DFT results

| formula | space group | system | method | calculated largest eigenvalue gap in the neighborhood of the Fermi level [eV] | calculated energy separation between the highest filled and lowest empty states [eV] | net spin magnetisation per cell [μB] | largest local spin magnetic moment μ_spin [μB] |
|---|---|---|---|---|---|---|---|
| calcite-type AlBO3 | R-3c | substitutional Si on the Al site, 1 out of 8 | r2SCANh | 4.865 | 1.613 | 1 | 0.302 |